Computed values

rhombohedral Mg3BeS2Se2 (R3m); DFT (PBEsol); lowest optical phonon at the zone centre (negative if imaginary): 39.97 cm⁻¹; mean electronic relative permittivity: 4.765; long-wavelength refractive index (mean over directions): 2.183; birefringence (extraordinary less ordinary index): -0.030
Nb2CrMn (Fm-3m); DFT (PBEsol); lowest optical phonon at the zone centre (negative if imaginary): 238.1 cm⁻¹